Simulation summary

With DFT (r2SCAN), we obtain for HfZrAu2Ga2 (P-6m2) a mean imaginary part of the interband dielectric function from 800 to 2500 nm of 18.
With DFT (r2SCAN), we obtain for tetragonal LaNiAgGa2 (P4/nmm, tetragonal) a principal EFG component V_zz at the La site of 7.30 ×10²¹ V/m², a quadrupole asymmetry parameter for lanthanum of 0.00, a La NQCC (absolute value) of 36.4 MHz, a highest La NQR frequency of 7.79 MHz, a principal EFG component V_zz at the Ni site of -0.90 ×10²¹ V/m² and a quadrupole asymmetry parameter for nickel of 0.00.
Calculations on Sr2Ag3InSn4 (P-4m2) with DFT (r2SCAN) yield a mean imaginary part of the interband dielectric function from 800 to 2500 nm of 20.
Calculations on trigonal Ac3ZnFe2O9 (P-3m1, trigonal) with r2SCAN+U yield a site-projected magnetic moment of Fe of 3.74 μB.
With DFT (r2SCAN), we obtain for ScZrGa (Fmmm) an elastic stiffness C44 of 13.9 GPa, an elastic stiffness C55 of 75.4 GPa and an elastic stiffness C66 of 52.2 GPa.
With DFT (r2SCAN), we obtain for Ti4RuBi2 (I4/mcm) a site-projected magnetic moment of Ti of 0.41 μB, a site-projected magnetic moment of Ru of -0.07 μB and a site-projected magnetic moment of Bi of -0.06 μB.
With DFT (r2SCAN), we obtain for orthorhombic TaGe (Immm, orthorhombic) a reflectance (λ = 450 nm) of 46 %, a reflectance (λ = 550 nm) of 48 %, a reflectance (λ = 633 nm) of 53 % and a reflectance (λ = 650 nm) of 53 %.
Calculations on triclinic Cr4Al11 (P-1, triclinic) with DFT (r2SCAN) yield a mean atomic volume of 14.8 A^3/atom.
With DFT (r2SCAN), we obtain for tetragonal HfV2Ga4 (I4/mmm, tetragonal) a DOS(E_F) of 0.17 per eV per atom.
Calculations on orthorhombic ScCuSi2 (Cmcm, orthorhombic) with DFT (r2SCAN) yield an occupation n_3d per Sc atom of 2.0, a centre of gravity of the occupied Sc 3d states with respect to the Fermi energy of -2.54 eV, an occupation n_3d per Cu atom of 9.7, a centre of gravity of the occupied Cu 3d states with respect to the Fermi energy of -4.89 eV, an occupation n_3p per Si atom of 3.1 and a centre of gravity of the occupied Si 3p states with respect to the Fermi energy of -4.56 eV.
With r2SCAN+U+rVV10, we obtain for monoclinic SrFe2Cl8 (C2/c, monoclinic) a hole effective mass m_h* at 2° from [100] of 15 m_e and a hole effective mass along the b axis of 39 m_e.
With r2SCAN+U, we obtain for MnO(SO4) (P-1) a maximum integrated spin magnetization within an atomic sphere of 3.04 μB.
With DFT (r2SCAN), we obtain for tetragonal Sc4Rh (I4/m, tetragonal) a maximum integrated spin magnetization within an atomic sphere of 0.15 μB and an energy change from the most favourable altermagnetic order to the most favourable competing order of -4.4 meV per magnetic atom.
With DFT (r2SCAN), we obtain for tetragonal Ba2Mg5In3 (P-4m2, tetragonal) a Ba-5d N(E_F) per eV per Ba atom of 0.86, an In-5s N(E_F) per eV per In atom of 0.026 and an In-5p N(E_F) per eV per In atom of 0.52.
With r2SCAN+rVV10, we obtain for monoclinic InAl2SnSe6 (C2/c, monoclinic) a principal EFG component V_zz at the In site of -8.94 ×10²¹ V/m², a quadrupole asymmetry parameter for indium of 0.17, an In NQCC (absolute value) of 167 MHz, a highest In NQR frequency of 27.7 MHz, a principal EFG component V_zz at the Al site of 0.68 ×10²¹ V/m² and a quadrupole asymmetry parameter for aluminum of 0.85.
Calculations on tetragonal Sr2Ag3AuGa4 (P-4m2, tetragonal) with DFT (r2SCAN) yield an occupation n_4d per Ag atom of 9.7, a centre of gravity of the occupied Ag 4d states with respect to the Fermi energy of -5.30 eV, an occupation n_5d per Au atom of 9.6, a centre of gravity of the occupied Au 5d states with respect to the Fermi energy of -4.93 eV, an occupation n_4s per Ga atom of 1.5 and a centre of gravity of the occupied Ga 4s states with respect to the Fermi energy of -6.18 eV.
Calculations on ThTiAsO (P4/nmm) with DFT (r2SCAN) yield a Ti NQCC (absolute value) of 6.25 MHz, a highest Ti NQR frequency of 1.34 MHz, a principal EFG component V_zz at the As site of -2.28 ×10²¹ V/m², a quadrupole asymmetry parameter for arsenic of 0.04, an As NQCC (absolute value) of 17.1 MHz and a highest As NQR frequency of 8.57 MHz.
Calculations on Sc2GeAs (R-3m) with DFT (r2SCAN) yield a Sc-3d N(E_F) per eV per Sc atom of 0.42, a Ge-4s N(E_F) per eV per Ge atom of 0.005, a Ge-4p N(E_F) per eV per Ge atom of 0.73, an As-4s N(E_F) per eV per As atom of 0.004 and an As-4p N(E_F) per eV per As atom of 0.085.
With DFT (r2SCAN), we obtain for tetragonal SrRhPF (P4/nmm, tetragonal) a net magnetization of 0.061 T and a spin polarization at the Fermi level of 32 %.
Calculations on hexagonal NbAuAl (P-6m2, hexagonal) with DFT (r2SCAN) yield a mean atoms-in-molecules (AIM) basin volume for Nb of 15.6 Å3, a mean atoms-in-molecules (AIM) basin volume for Au of 25.2 Å3 and a mean atoms-in-molecules (AIM) basin volume for Al of 9.8 Å3.
Calculations on tetragonal HfTi2Zn (P4/mmm, tetragonal) with DFT (r2SCAN) yield a DOS(E_F) of 0.79 per eV per atom.
With r2SCAN+U, we obtain for monoclinic CoMn2SiO4 (Cm, monoclinic) a hole effective mass along the b axis of 1.4 m_e, a hole effective mass m_h* at 7° from [100] of 7.8 m_e and a m_h at 7° to the (001) plane normal of 19 m_e.
Calculations on orthorhombic Ca2CoRhN2 (Pmmm, orthorhombic) with DFT (r2SCAN) yield a principal EFG component V_zz at the Ca site of 1.75 ×10²¹ V/m², a quadrupole asymmetry parameter for calcium of 0.58, a Ca NQCC (absolute value) of 1.72 MHz, a highest Ca NQR frequency of 0.356 MHz, a principal EFG component V_zz at the Co site of -1.74 ×10²¹ V/m² and a quadrupole asymmetry parameter for cobalt of 0.19.
Calculations on scheelite-type KReO4 with GW (G0W0@r2SCAN) yield a calculated smallest direct band-gap energy E_g,dir of 7.32 eV, a quasiparticle weight at the valence band maximum of 0.77, a quasiparticle residue at the bottom of the conduction band of 0.82, a calculated band gap with SOC of 7.28 eV and a calculated minimum vertical band gap in the presence of SOC of 7.28 eV.
Calculations on tetragonal Hf4Pd15Au (P4/mmm, tetragonal) with DFT (r2SCAN) yield a mean atoms-in-molecules (AIM) basin volume for Hf of 12.3 Å3, a mean atoms-in-molecules (AIM) basin volume for Pd of 16.5 Å3 and a mean atoms-in-molecules (AIM) basin volume for Au of 18.1 Å3.
With DFT (r2SCAN), we obtain for tetragonal CsCaH2F (P4/mmm, tetragonal) a mean atoms-in-molecules (AIM) basin volume for Cs of 35.1 Å3, a mean atoms-in-molecules (AIM) basin volume for Ca of 13.5 Å3, a mean atoms-in-molecules (AIM) basin volume for H of 14.9 Å3 and a mean atoms-in-molecules (AIM) basin volume for F of 16.7 Å3.
With DFT (r2SCAN), we obtain for cubic EuPb3 (Pm-3m, cubic) an intraband plasma frequency of 3.65 eV, an rms electron group velocity at E_F of 7.32 ×10⁵ m/s and a resistivity–mean free path product (ρλ) of 29.2 ×10⁻¹⁶ Ω m².
Calculations on HfZnGa (P63/mmc) with DFT (r2SCAN) yield a Zn NQCC (absolute value) of 8.41 MHz, a highest Zn NQR frequency of 2.52 MHz, a principal EFG component V_zz at the Ga site of 3.93 ×10²¹ V/m², a quadrupole asymmetry parameter for gallium of 0.00, a Ga NQCC (absolute value) of 16.3 MHz and a highest Ga NQR frequency of 8.13 MHz.
Calculations on tetragonal ZrPt6In (P4/mmm, tetragonal) with DFT (r2SCAN) yield an interband ε_2 at 3 eV of 20 and an interband ε_2 at 5 eV of 9.0.
With DFT (r2SCAN), we obtain for AgSeS (P2/m) a shear modulus of elasticity of 11.1 GPa, a Young's modulus of 31.4 GPa, a lateral contraction ratio ν of 0.41, a volumetric mass density of 5.24 g/cm^3, a bulk modulus (K) of 55.6 GPa and a universal elastic anisotropy (A_U) of 1.2.
Calculations on rhombohedral Hf5Al2C3 (R-3m, rhombohedral) with DFT (r2SCAN) yield a principal EFG component V_zz at the Al site of -5.14 ×10²¹ V/m², a quadrupole asymmetry parameter for aluminum of 0.00, an Al NQCC (absolute value) of 18.2 MHz and a highest Al NQR frequency of 5.46 MHz.
With r2SCAN shifted to the HSE06 gap, we obtain for monoclinic YInGa2S6 (C2/c, monoclinic) a refractive index along the b axis at 589 nm of 2.58, a refractive index at 589 nm for light polarized at 25° to a of 2.62 and a n at 589 nm along the indicatrix axis 37° from the crystallographic c axis of 2.66.